First-principles data

crystal  space group  method  result
Ga5MgNi6  No. 65  r2SCAN  states at the Fermi level per eV per atom of its element (Ni 3d) 0.52; states at the Fermi level per eV per atom of its element (Ga 4s) 0.049; states at the Fermi level per eV per atom of its element (Ga 4p) 0.26
CsPuVCl6  P312  r²SCAN+U+rVV10  site moments (Pu) 4.69 μB; site moments (V) -2.49 μB
RhPt6Ag  P4/mmm  r2SCAN  absorption of a small sphere in water (400 to 700 nm) 11 μm²/μm³; absorption of a small sphere in water (700 to 1350 nm) 2.1 μm²/μm³
Mn3PS8  No. 166  r²SCAN+rVV10  electron mass (in the ab plane) 0.62 m_e; electron mass (along c) 33 m_e
La5Ru2Sb  No. 140  r2SCAN  mean interband ε2 from 800 to 2500 nm 36
FeGeRhRu  No. 216  r2SCAN  colour CIELAB (L*) 78; colour CIELAB (a*) 3; colour CIELAB (b*) -5; colour CIELAB (C*) 6
BiCsMnSe3  No. 63  r²SCAN+rVV10  energy of formation -0.93 eV per atom
Cs2I6Se  No. 225  r²SCAN+rVV10  field gradient Vzz (Cs) 0.00 ×10²¹ V/m²; field gradient Vzz (Se) 0.00 ×10²¹ V/m²; field gradient Vzz (I) 74.0 ×10²¹ V/m²; field gradient's asymmetry (I) 0.00; quadrupole coupling size (I) 1231 MHz; highest NQR line (I) 369 MHz
C18H16CuNa2O16  P-1  r²SCAN+rVV10  electrons per atom (filled shells, O 2p) 4.8; band centre from the valence band top (filled shells, O 2p) -3.94 eV
GeKRbSSe2  No. 12  r²SCAN+rVV10  field gradient Vzz (Rb) 3.09 ×10²¹ V/m²; field gradient's asymmetry (Rb) 0.38; quadrupole coupling size (Rb) 9.99 MHz; highest NQR line (Rb) 5.11 MHz; field gradient Vzz (K) 0.86 ×10²¹ V/m²; field gradient's asymmetry (K) 0.06
BaPdSb  P63/mmc  r²SCAN+rVV10  resistivity times mean free path along worst axis 143 ×10⁻¹⁶ Ω m²
Ir3RuY4  No. 139  r2SCAN  reflectance (450 nm) 33 %; reflectance (550 nm) 47 %; reflectance (633 nm) 61 %; reflectance (650 nm) 63 %
CsRbAt2O6  Pm  r2SCAN  electrons per atom (filled shells, O 2p) 5.0; band centre from the valence band top (filled shells, O 2p) -2.09 eV
Ag3Cl8MgRb3  No. 166  r²SCAN+rVV10  energy of formation -1.58 eV per atom
AgGaCr2O8·2H2O  P-1  r2SCAN  nearest neighbours (O–H) 0.98 Å; nearest neighbours (Cr–O) 1.60 Å; nearest neighbours (Ga–O) 1.96 Å; nearest neighbours (Ag–O) 2.34 Å
Cs2SbCl7  Fm-3m  HSE06  calculated band gap 1.35 eV
NaO4PuRb2  No. 10  r2SCAN  energy above hull 0.0 meV/atom; cohesive energy 4.46 eV/atom; density 6.12 g/cm³; formation energy with spin-orbit coupling -2.350 eV/atom
Cl7SeV3  No. 8  r²SCAN+U+rVV10  mean electron mass 11.00 electron masses
AsCuNSr2  No. 11  r2SCAN  electrons per atom (filled shells, N 2p) 4.7; band centre from the Fermi level (filled shells, N 2p) -1.61 eV
S8Zr5  No. 12  r2SCAN  shear modulus 41.5 GPa; Young's modulus 104 GPa; Poisson ratio 0.25; density 4.20 g/cm³; hydrostatic bulk modulus 68.9 GPa; universal anisotropy index 0.17
TlPuGeS3  P21/m  r²SCAN+rVV10 shifted to the HSE06 gap  calculated onset above band gap 0.32 eV; onset of direct absorption at 10 per μm 2.58 eV; direct absorption at 589 nm 4.9 per μm; efficiency of an ideal solar cell 0.5 μm thick by direct absorption 21.5 %
Ca2O4Si  No. 11  r2SCAN  electrons per atom (filled shells, Si 3p) 0.9; band centre from the valence band top (filled shells, Si 3p) -3.75 eV; electrons per atom (filled shells, O 2p) 5.3; band centre from the valence band top (filled shells, O 2p) -2.22 eV
LiNbO3  No. 12  r2SCAN  electron density of states mass 11 m_e; effective density of conduction states at 300 K 8.9e+20 per cm³; distance to the next conduction band 0.00 eV; hole mass 1.9 m_e; hole density of states mass 3.8 m_e; effective density of valence states at 300 K 1.9e+20 per cm³
F5GaZr  No. 15  r2SCAN  mean Bader charge (Ga) 0.92 e; mean Bader charge (Zr) 2.88 e; mean Bader charge (F) -0.76 e
LuN7Si4Sr  No. 186  r2SCAN  electrons per atom (filled shells, Lu 5d) 1.4; band centre from the valence band top (filled shells, Lu 5d) -3.26 eV; electrons per atom (filled shells, Lu 4f) 14; band centre from the valence band top (filled shells, Lu 4f) -2.37 eV; electrons per atom (filled shells, Si 3p) 1.1; band centre from the valence band top (filled shells, Si 3p) -5.07 eV
AlMo2V  No. 40  r2SCAN  resistivity times mean free path along worst axis 24.6 ×10⁻¹⁶ Ω m²
Cl4Cu4O12Te5  No. 85  r2SCAN  energy of formation -0.96 eV per atom
Mn3Zn10  No. 42  r2SCAN  volume 14.2 Å³ per atom
Cs3NbF8  P63mc  r2SCAN  mean Bader charge (Cs) 0.93 e; mean Bader charge (Nb) 3.15 e; mean Bader charge (F) -0.74 e
Li2CuBrCl2  Cmc21  r²SCAN shifted to the HSE06 gap  refractive index at 589 nm (along a) 1.74; refractive index at 589 nm (along b) 1.75; refractive index at 589 nm (along c) 1.76
Ag2K2SnTe4  No. 42  r²SCAN+rVV10 shifted to the HSE06 gap  calculated onset above band gap 0.61 eV; onset of direct absorption at 10 per μm 2.03 eV; direct absorption at 589 nm 15 per μm; efficiency of an ideal solar cell 0.5 μm thick by direct absorption 18.3 %
F4K2O2Ru  No. 12  r2SCAN  r2SCAN gap without the coupling 1.45 eV